Within MACE-MPA-0 (machine-learned potential), AlLu$_{2}$O$_{6}$Sc (R$\bar{3}$) (R-3 order with 36% unlike pairs) is found to have an energy relative to the R$\bar{3}$ ordering with 73% unlike pairs of 42.61 meV atom⁻¹.